First-principles data

substitutional N at the O site in amorphous InGaZnO4, O site, original bond lengths 1.81 Å (Ga), 2.00 Å (Zn), 2.10 Å (In); hybrid DFT (HSE06) (remark: a learned potential made the glass; not checked against measurements, and a related check on crystals missed; one site in one model); reaction energy for filling the oxygen vacancy with ½N2 (charge state 0 → -1, Fermi level at the CBM, negative if favorable): 0.75 eV; reaction energy for filling the oxygen vacancy with ½N2 (charge state +2 → -1, Fermi level at the CBM, negative if favorable): 0.74 eV